First-principles data

ScAl7N8 (Cm), Ti on Al's site, an ordered alloy, on the 2a site with 4 N neighbours at a mean 1.91 Å; HSE; nearest-neighbour Ti–N distance, charge state +1: 1.88 angstrom; off-center displacement of Ti (charge state +1): 0.04 angstrom; nearest-neighbour Ti–N distance, charge state 0: 1.97 angstrom; off-center displacement of Ti (charge state 0): 0.15 angstrom; nearest-neighbour Ti–N distance, charge state -1: 2.01 angstrom; off-center displacement of Ti (charge state -1): 0.20 angstrom